When the etch step (*Si)2SiF2 → the surface without it + SiF2(g) (SiF2 leaving; once the site has reacted with 1 F2) on Si(100)-(2×1):F with one F on each dimer atom (in-plane supercell area: 1.18 nm2) is calculated with HSE06-D3(BJ)//r2SCAN+rVV10 (remark: r2SCAN+rVV10 missed its lab check on desorption), the reaction energy (to the separated products) is 3.28 eV and the desorption energy of the gaseous product is 0.50 eV.